{"compound": "monoclinic C9H16N2O4S", "space_group": "P21, no. 4", "method": "r2SCAN+rVV10", "volumetric mass density [g/cm3]": 1.56}
{"compound": "monoclinic Sr4GeN4", "space_group": "C2/c, no. 15", "method": "r²SCAN", "volumetric mass density [g/cm3]": 4.87}
{"compound": "hexagonal SrNb4O11", "space_group": "P6322, no. 182", "method": "r²SCAN", "remark": "elastically unstable", "volumetric mass density [g/cm3]": 5.00}
{"compound": "Sr2Bi3", "space_group": "Pnna", "method": "r2SCAN+rVV10", "volumetric mass density [g/cm3]": 7.60}
{"compound": "triclinic Gd2V2O7", "space_group": "P-1, no. 2", "method": "r2SCAN+U", "volumetric mass density [g/cm3]": 6.14}
{"compound": "Ca2La5Y", "space_group": "I4/mmm", "method": "r²SCAN", "volumetric mass density [g/cm3]": 4.69}
{"compound": "tetragonal Cr4Mn5", "space_group": "I4/mmm, no. 139", "method": "r²SCAN", "remark": "elastically unstable", "volumetric mass density [g/cm3]": 6.25}
{"compound": "orthorhombic BaSrMnSe3", "space_group": "Cmcm, no. 63", "method": "r2SCAN+rVV10", "remark": "elastically unstable", "volumetric mass density [g/cm3]": 4.83}
{"compound": "Zn2SnTa2O8", "space_group": "C2/c", "method": "r²SCAN", "volumetric mass density [g/cm3]": 7.48}
{"compound": "monoclinic Cr(SO4)2", "space_group": "C2/m, no. 12", "method": "r2SCAN+U+rVV10", "volumetric mass density [g/cm3]": 2.99}
{"compound": "tetragonal Cr3FeCo4", "space_group": "I4/mmm, no. 139", "method": "r²SCAN", "volumetric mass density [g/cm3]": 7.92}
{"compound": "tetragonal LaAuOSe", "space_group": "P4bm, no. 100", "method": "r²SCAN", "volumetric mass density [g/cm3]": 8.88}
{"compound": "La2MnGe4", "space_group": "Amm2", "method": "r²SCAN", "volumetric mass density [g/cm3]": 6.45}
{"compound": "VO(PO4)", "space_group": "P42/mbc", "method": "r²SCAN", "volumetric mass density [g/cm3]": 3.01}
{"compound": "monoclinic Na3AsSO3·7H2O", "space_group": "P21, no. 4", "method": "r²SCAN", "volumetric mass density [g/cm3]": 2.00}
{"compound": "orthorhombic CaIn2CrF6", "space_group": "Pmmn, no. 59", "method": "r2SCAN+U", "volumetric mass density [g/cm3]": 4.33}
{"compound": "tetragonal InGa2Se4", "space_group": "P-42m, no. 111", "method": "r2SCAN+rVV10", "remark": "elastically unstable", "volumetric mass density [g/cm3]": 4.97}
{"compound": "monoclinic Ga2Te3 (gallium(III) telluride)", "space_group": "Cm, no. 8", "measured": "Ga2Te3 (sphalerite, F-43m): density 5.75 g/cm³", "method": "r2SCAN+rVV10", "volumetric mass density [g/cm3]": 5.55}
{"compound": "hexagonal Y5Tl3", "space_group": "P63/mcm, no. 193", "method": "r²SCAN", "volumetric mass density [g/cm3]": 7.49}
{"compound": "rhombohedral MnSc3S6", "space_group": "R3, no. 146", "method": "r²SCAN", "volumetric mass density [g/cm3]": 3.12}
{"compound": "tetragonal LaAu2GaSn", "space_group": "P4/nmm, no. 129", "method": "r²SCAN", "volumetric mass density [g/cm3]": 10.6}
{"compound": "Sc10RuZn3", "space_group": "P63/mmc", "method": "r²SCAN", "volumetric mass density [g/cm3]": 4.20}
{"compound": "PrDyYb2S6", "space_group": "P21/m", "method": "r2SCAN+rVV10", "volumetric mass density [g/cm3]": 6.07}
{"compound": "orthorhombic Ba2InP2", "space_group": "Cmc21, no. 36", "method": "r2SCAN+rVV10", "volumetric mass density [g/cm3]": 4.71}
{"compound": "Mg6AuZn", "space_group": "I4/mmm", "method": "r²SCAN", "volumetric mass density [g/cm3]": 4.26}
{"compound": "tetragonal TiCo4Si2", "space_group": "P42/mnm, no. 136", "method": "r²SCAN", "volumetric mass density [g/cm3]": 6.68}
{"compound": "FeSn2F11", "space_group": "Ibam", "method": "r2SCAN+U", "volumetric mass density [g/cm3]": 4.61}
{"compound": "alpha'-Sr2SiO4", "space_group": "Pnma", "measured": "density 4.5 g/cm³ (orthorhombic, 298 K)", "method": "r²SCAN", "volumetric mass density [g/cm3]": 4.56}
{"compound": "orthorhombic NbN2F5", "space_group": "Imm2, no. 44", "method": "r2SCAN+rVV10", "volumetric mass density [g/cm3]": 2.80}
{"compound": "tetragonal Y2Cu3GaGe4", "space_group": "P-4m2, no. 115", "method": "r²SCAN", "volumetric mass density [g/cm3]": 6.98}
{"compound": "SrRh2O4", "space_group": "I41", "method": "r²SCAN", "volumetric mass density [g/cm3]": 6.47}
{"compound": "orthorhombic AuBi", "space_group": "Cmcm, no. 63", "method": "r²SCAN", "remark": "elastically unstable", "volumetric mass density [g/cm3]": 13.9}